Computed values

At the r²SCAN level, TiTaNiPt [P4mm] (remark: metallic, and in good metals electrons carry most of the heat) shows a ratio of bulk to shear moduli (K/G) of 2.54, a longitudinal sound velocity vL of 4.83 km/s, a shear wave velocity of 2.46 km/s, a Debye sound velocity vD of 2.75 km/s, a Debye temperature of 332 K and a κ_min of 0.89 W m-1 K-1.